Within MACE-MPA-0 (machine-learned potential), a Cd<sub>Ge</sub> center in hexagonal Y<sub>5</sub>Ge<sub>3</sub> [P6<sub>3</sub>/mcm, No. 193] (1 in 12) is found to have an energy of substitution of 1.94 eV.
Within GGA-PBEsol, a Pt<sub>Ir</sub> center in rhombohedral La<sub>2</sub>Ir<sub>3</sub>Ga [R-3m, No. 166] (1 in 12) is found to have an energy of substitution of -0.67 eV.
An I<sub>Cl</sub> center in tetragonal Ag<sub>2</sub>ClBr [I-42d, No. 122] (1 in 8) was studied in LDA (remark: doubtful: it includes the strain energy of another functional's geometry), where its energy of substitution equals 0.14 eV.
Within PET-OMat-S (machine-learned potential), a Sb<sub>Te</sub> center in tetragonal manganese telluride [I-4m2, No. 119] (1 in 16) (remark: doubtful) is found to have an energy of substitution of 1.14 eV.